Computed values

[RPBE] diffusion of the Co self-interstitial along the coincidence interface of Si-terminated CoSi2(111) with Ti(0001), 7:12 coincidence cell, rotation angle 10.9°, Ti strained by -2.2% and -2.2% (remark: the same calculation in r2SCAN missed its lab check; an idealized interface; the defect probably lies lower away from the interface; not relaxed in its magnetic state; the interface was relaxed in a higher electronic state): energy change on moving the defect from bulk CoSi2 to the boundary (negative if energetically favourable) = 0.00 eV
[RPBE] diffusion of the Co vacancy along the coincidence interface of Si-terminated CoSi2(111) with Ta-terminated WC-type TaN(0001), near-coincidence 7:12 cell, rotated through 10.9°, TaN layer under -2.2% and -2.2% in-plane strain (remark: the same calculation in r2SCAN missed its lab check; an idealized interface): energy change on moving the defect from bulk CoSi2 to the boundary (negative if energetically favourable) = -0.65 eV